First-principles data

Zr3CoNi2Al3 (space group P-62m, no. 189)
functional: PET-OMat-S (machine-learned potential)
remark: without LO-TO splitting
highest phonon wavenumber at q = 0 (without LO–TO splitting): 324 1/cm

BaHAt (space group P4/nmm, no. 129)
functional: GGA-PBEsol
remark: without LO-TO splitting
highest phonon wavenumber at q = 0 (without LO–TO splitting): 773 1/cm

Y2ScZr3N6 (space group C2/m, no. 12)
functional: PET-OMat-S (machine-learned potential)
remark: without LO-TO splitting
highest phonon wavenumber at q = 0 (without LO–TO splitting): 547 1/cm

Mg4IrCu2 (space group R-3m, no. 166)
functional: GGA-PBEsol
remark: without LO-TO splitting
highest phonon wavenumber at q = 0 (without LO–TO splitting): 317 1/cm

Ni8Sb (space group I4/mmm, no. 139)
functional: GGA-PBEsol
remark: without LO-TO splitting
highest phonon wavenumber at q = 0 (without LO–TO splitting): 279 1/cm

YHf5N6 (space group C2/m, no. 12)
functional: PET-OMat-S (machine-learned potential)
remark: without LO-TO splitting
highest phonon wavenumber at q = 0 (without LO–TO splitting): 528 1/cm

YNi2Cu (space group R-3m, no. 166)
functional: GGA-PBEsol
remark: without LO-TO splitting
highest phonon wavenumber at q = 0 (without LO–TO splitting): 288 1/cm

MgY4Zn2Al (space group R-3m, no. 166)
functional: GGA-PBEsol
remark: without LO-TO splitting
highest phonon wavenumber at q = 0 (without LO–TO splitting): 251 1/cm